Simulation summary

HfTi2VO8 in Pm by HSE06 (remark: doubtful) -> computed max. energy gap near EF 2.894 eV
zinc-blende GaP in F-43m, Mg at the Ga position, 1 of 16 replaced by PBEsol -> computed max. energy gap near EF 1.481 eV, computed gap between the highest occupied and lowest unoccupied levels 0.000 eV; vs experiment: undoped GaP (sphalerite, F-43m): band gap = 2.35 eV (298 K)
ordered In0.25Ga0.75Se in P3m1 by LDA -> computed max. energy gap near EF 0.546 eV, computed gap between the highest occupied and lowest unoccupied levels 0.546 eV
ordered Ge0.125Si0.875 in Pmm2 by PBE -> computed max. energy gap near EF 0.509 eV, computed gap between the highest occupied and lowest unoccupied levels 0.509 eV
Ga4Al2P5N in C2, Pb at the Al position, 1 of 6 replaced by PBEsol -> computed max. energy gap near EF 0.311 eV, computed gap between the highest occupied and lowest unoccupied levels 0.000 eV
Hf3Zr2S3Se7 in P3m1 by HSE06@PBE -> computed max. energy gap near EF 1.061 eV, computed gap between the highest occupied and lowest unoccupied levels 1.061 eV
NiGa2S4, In substituting for Ga in a sheet, 1 in 8 by r2SCAN (remark: not the ground state) -> computed max. energy gap near EF 1.109 eV, computed gap between the highest occupied and lowest unoccupied levels 1.109 eV
MnBi2Se2Te2 in R-3m by LDA -> computed max. energy gap near EF 0.352 eV, computed gap between the highest occupied and lowest unoccupied levels 0.352 eV